Calculated properties

aminated m-HfO2(001) (3.8 μ-NH2 nm⁻², 3.8 μ-OH nm⁻²), surface Hf atom (bonded to 5 O and N, and to F of the adsorbate; 1.3 Å below the adsorbate-free surface's top heavy atom) beside reacted NF3 (split into F2N (on N) and F (on Hf)), 0.95 nm⁻² coverage by r²SCAN ΔSCF on r²SCAN+rVV10 geometries (remark: its lab check passed, but had no case like this; the surface is metastable, as it has a lower form; other products may be lower; less sure for a transition metal in a compound) => Hf 4f7/2 relative binding energy (substrate line set to zero) 0.12 eV, Hf 4f7/2 BE shift from the substrate line (initial-state part only) -0.08 eV, final-state term of ΔEB(Hf 4f7/2) relative to the substrate peak 0.20 eV